DFT results

Task: estimate the PET-OMat-S (machine-learned potential) result for ordered Si0.5Sn0.5 (Cm, no. 8) (-1% biaxial strain in the (001) plane).
Answer: strain energy 1.889 meV/atom and average in-plane stress (σxx + σyy)/2 (tensile > 0) -1.023 GPa

Q: What does SevenNet-0 (machine-learned potential) give for TaMo7 (P4/mmm, no. 123) (-0.8% uniaxial strain along [110])?
A: The V/N is 16.2 Å³ per atom.

Task: estimate the r²SCAN result for ZrTa2Zn3 (P4/mmm).
Answer: DOS within ~0.2 eV of EF 0.463 states/eV per atom

Task: estimate the DFT-LDA result for GaB3N4 (Imm2) (at 2 GPa) (remark: doubtful).
Answer: hole conductivity effective mass (directional harmonic mean) 0.764 m₀

Q: What does r2SCAN+D3(BJ)-ATM give for C6H11AuCl2S3 (P2_12_12_1, no. 19)?
A: The hole conductivity effective mass (directional harmonic mean) is 4.903 m₀.

Task: estimate the HSE result for PtPd2Al (Fmmm, no. 69).
Answer: DOS within ~0.4 eV of EF 0.361 states/eV per atom

Task: estimate the optB88-vdW result for AuCu2GaS4 (I-42m, no. 121) (+2% biaxial strain in the (001) plane).
Answer: DOS within ~0.2 eV of EF 0.646 states/eV per atom

Task: estimate the AM05 result for purple plague (AuAl2) (Fm-3m).
Answer: DOS within ~0.2 eV of EF 0.301 states/eV per atom and average Fermi velocity 11.05 10⁵ m/s